Simulation summary

At the r2SCAN+U level, orthorhombic CsFeTiO4 (space group No. 33) shows a density of 3.72 g/cm³ and an energy above competing phases of 11 meV/atom.

At the r2SCAN+rVV10 level, inverse perovskite Eu3PbO shows a density of 9.04 g/cm³, an energy above competing phases of -77 meV/atom, a cohesive energy of 4.37 eV/atom and a states at Fermi level of 0.43 per eV per atom.

At the DFT-r2SCAN level, tetragonal Sr2NiO2Cl2 (space group No. 139) shows a density of 4.53 g/cm³, an energy above competing phases of 12 meV/atom and a cohesive energy of 4.79 eV/atom.

At the DFT-r2SCAN level, orthorhombic Re2CoRu (space group No. 25) shows a density of 16.56 g/cm³, an energy above competing phases of 42 meV/atom, a cohesive energy of 6.54 eV/atom and a states at Fermi level of 0.45 per eV per atom.

According to DFT-r2SCAN, tetragonal URuSb2 (space group No. 129) has a density of 10.56 g/cm³, an energy above competing phases of -16 meV/atom, a cohesive energy of 4.73 eV/atom and a states at Fermi level of 0.68 per eV per atom.

According to DFT-r2SCAN, rhombohedral Ba3Sc4O9 (space group No. 148) has a density of 5.31 g/cm³ and a cohesive energy of 6.50 eV/atom.

According to rev-vdW-DF2, monoclinic Cs2Ta3I5Cl4 (space group No. 12) has a density of 5.37 g/cm³ and an energy above competing phases of 9 meV/atom.

According to r2SCAN+rVV10, rhombohedral Pb2FeRuO6 (space group No. 146) has a density of 9.10 g/cm³, an energy above competing phases of 29 meV/atom and a cohesive energy of 4.86 eV/atom.

At the DFT-r2SCAN level, cubic Ni3IrH (space group No. 221) shows a density of 12.80 g/cm³, a cohesive energy of 4.58 eV/atom and a states at Fermi level of 1.00 per eV per atom.

At the DFT-PBE level, BaTaIr5B2 (space group P4/mmm) shows a density of 14.36 g/cm³, an energy above competing phases of 41 meV/atom, a cohesive energy of 7.12 eV/atom and a states at Fermi level of 0.51 per eV per atom.

According to DFT-r2SCAN, cubic Ba2ScReO6 (space group No. 225) has a density of 7.34 g/cm³, a cohesive energy of 6.19 eV/atom and a states at Fermi level of 0.378 per eV per atom.

At the DFT-PBE level, rhombohedral RbEuO2 (space group No. 166) shows a density of 6.07 g/cm³, an energy above competing phases of -95 meV/atom, a cohesive energy of 4.51 eV/atom and a states at Fermi level of 1.12 per eV per atom.

According to DFT-r2SCAN, tetragonal Rb2NaPrAs2 (space group No. 115) has a density of 3.92 g/cm³ and an energy above competing phases of 1 meV/atom.

According to DFT-r2SCAN, tetragonal NdIr2Ge2 (space group No. 139) has a density of 12.32 g/cm³, an energy above competing phases of -64 meV/atom and a states at Fermi level of 0.37 per eV per atom.

According to DFT-r2SCAN, orthorhombic FeRhAs (space group No. 62) has a density of 9.42 g/cm³, a cohesive energy of 4.53 eV/atom and a states at Fermi level of 0.285 per eV per atom.

At the r2SCAN+rVV10 level, monoclinic FeH(OH)F2·H2O (space group No. 8) shows a density of 2.67 g/cm³ and a cohesive energy of 3.87 eV/atom.

At the r2SCAN+rVV10 level, hexagonal NbI (space group No. 176) shows a density of 5.81 g/cm³, a cohesive energy of 4.52 eV/atom and a states at Fermi level of 0.237 per eV per atom.

At the DFT-r2SCAN level, KTaWO6 (space group Ima2) shows a density of 5.88 g/cm³, an energy above competing phases of -10 meV/atom and a cohesive energy of 6.45 eV/atom.

At the DFT-r2SCAN level, orthorhombic Os3As2P4 (space group No. 58) shows a density of 10.04 g/cm³, an energy above competing phases of 7 meV/atom and a cohesive energy of 5.34 eV/atom.

According to DFT-r2SCAN, cubic Mg3Ru2 (space group No. 213) has a density of 5.53 g/cm³, an energy above competing phases of -138 meV/atom, a cohesive energy of 3.68 eV/atom and a states at Fermi level of 0.36 per eV per atom.

At the DFT-r2SCAN level, orthorhombic ZrCuAl (space group No. 74) shows a density of 6.19 g/cm³, a cohesive energy of 4.85 eV/atom and a states at Fermi level of 0.51 per eV per atom.

At the DFT-PBE level, rhombohedral Li3Ge (space group No. 166) shows a density of 2.56 g/cm³, an energy above competing phases of -2 meV/atom, a cohesive energy of 2.49 eV/atom and a states at Fermi level of 0.15 per eV per atom.

At the DFT-PBE level, LaCrMnGe2 (space group P42/mmc) shows a density of 6.80 g/cm³, an energy above competing phases of 21 meV/atom, a cohesive energy of 4.38 eV/atom and a states at Fermi level of 0.34 per eV per atom.

At the r2SCAN+rVV10 level, I-Cu2WSe4 shows a density of 6.33 g/cm³ and a cohesive energy of 4.29 eV/atom.